Computed values

orthorhombic LaCoGe₂ in Cmcm was studied in DFT-r2SCAN, where its compression modulus equals 94 GPa.
Within DFT-r2SCAN, orthorhombic CaCuP₂ in Fmm2 is found to have a volume-normalised absorption cross-section of a small spherical particle in water over 400–700 nm of 14 μm²/μm³ and a volume-normalised absorption cross-section of a small spherical particle in water over 700–1350 nm of 8.8 μm²/μm³.
Within DFT-r2SCAN, WPt2 in Cmcm is found to have an avg. Bader vol. (W) of 13.0 Å3 and an avg. Bader vol. (Pt) of 16.3 Å3.
Within DFT-r2SCAN, orthorhombic Y₃Cu₆Sn₅ in Immm (remark: metallic, and in good metals electrons carry most of the heat) is found to have a Wiedemann–Franz electronic thermal conductivity at 300 K of 24 W/(m·K), a B/G of 1.79, a longitudinal speed of sound of 4.63 km/s, a shear wave velocity of 2.62 km/s, a Debye velocity of 2.91 km/s, a Debye temperature (ΘD) of 323 K and an amorphous limit of the lattice thermal conductivity of 0.76 W/(m·K).
rhombohedral Ba₆Pt₂S in R3̄ was studied in DFT-r2SCAN, where its electric field gradient (EFG) Vzz at barium nuclei equals -10.1 ×10²¹ V/m², its ηQ(Ba) equals 0.41, its magnitude of the Ba quadrupole coupling constant equals 57.6 MHz, its highest NQR transition frequency for Ba equals 29.6 MHz, its electric field gradient (EFG) Vzz at sulfur nuclei equals -1.38 ×10²¹ V/m² and its ηQ(S) equals 0.00.
Within DFT-r2SCAN, tetragonal La₅In₃O in I4/mcm is found to have an electric field gradient (EFG) Vzz at oxygen nuclei of -0.28 ×10²¹ V/m², a ηQ(O) of 0.00, a magnitude of the O quadrupole coupling constant of 0.176 MHz and a highest NQR transition frequency for O of 0.053 MHz.
Within r2SCAN+U, monoclinic CuNiV₄O₁₂ in C2 is found to have an average volume per atom of 13.0 Å3/atom.
monoclinic AgCoF₅ in C2/c was studied in r2SCAN+U, where its Bader partial charge averaged over Ag sites equals 1.33 e, its Bader partial charge averaged over Co sites equals 2.01 e and its Bader partial charge averaged over F sites equals -0.67 e.